GaS (space group R-3m, #166), 2D slab, 3 layers; SevenNet-l3i5+D3(BJ) (machine-learned potential); cleavage energy: 0.3 J m⁻²
GeC, neutral Ge-site vacancy (V_Ge) in a sheet, 32-atom cell; DFT (PBE); electron work function: 4.3 eV
AlInCTe (space group R3m, #160), (11-20)-oriented surface, 7.1 Å film; DFT (PBEsol); mean nearest-neighbor separation: 2.202 Å; vertical distance between the film's topmost and bottommost nuclei: 6.837 Å; minimum distance between any two atoms: 1.907 Å
anti-Ruddlesden–Popper Ca4As2O (space group I4/mmm, #139), (100)-oriented surface, 4.5 Å film; DFT (PBEsol); ionization potential: 3.2 eV
TiNbO4 (space group I-4m2), (100) surface, 7.8 Å film; DFT (PBEsol); mean nearest-neighbor separation: 1.879 Å; vertical distance between the film's topmost and bottommost nuclei: 6.214 Å; minimum distance between any two atoms: 1.783 Å
Ti2CaSrO6 (space group I-42m, #121); PET-OMAD-S+D3(BJ) (machine-learned potential) (remark: doubtful: the cell and its end members may not have kept one structure); mixing energy relative to SrTiO3 and CaTiO3 in the I4/mcm structure: 5.962 meV per atom
LaMg3 (space group Fm-3m, #225); DFT-LDA; N(E) within ~0.4 eV of EF: 0.445 states/eV per atom
Zn2Cd3S3Se2 (space group R3m, #160), (11-20)-oriented surface, 6.1 Å film; SCAN; calculated direct gap Eg,dir: 2.202 eV
AlGa5N6 (space group P3m1, #156), O replacing N (O_N) (site 3 of 6), 16.7% O; DFT (PBEsol); lattice parameter a: 3.184 Å; c: 15.76 Å; ⟨d⟩ from the doped site to its 4 NNs: 2.033 Å; change in average atomic volume: 2.846 %
cubic MnKF3, Ni replacing Mn (Ni_Mn), 1 in 8; DFT (PBEsol); lattice parameter a: 4.138 Å; ⟨d⟩ from the doped site to its 6 NNs: 2.043 Å; change in average atomic volume: -1.874 %
rhombohedral BN, 2D slab, 4 layers; rVV10; cleavage energy: 0.5 J m⁻²
tetrataenite (FeNi), (110)-oriented surface, 8.7 Å film; DFT (r2SCAN); N(E) within ~0.2 eV of EF: 0.738 states/eV per atom; spin polarization near EF: -60.88 %; maximum atom-resolved spin moment: 3.121 μ_B